First-principles data

compound & symmetry & system & functional & result \\
\hline
Nb3TaVN5 & Cm, no. 8 & biaxially strained by -2% in the (001) plane & GGA-PBEsol & V/N 10.0 Å^3/atom \\
Ni2ZnSi2 & C2/m, no. 12 & - & r²SCAN & avg. NN distance at the Ni site (9 neighbors) 2.445 angstrom \\
PbCd2ZnSe4 & Pm, no. 6 & Pm ordering, 62% unlike pairs & HSE & theoretical energy gap 1.32 eV \\
MgCd2Sn2S5 & R-3m, no. 166 & - & SevenNet-l3i5 (machine-learned potential) & lowest q = 0 optical phonon frequency ν_opt (minus sign if imaginary) 41.26 cm⁻¹ \\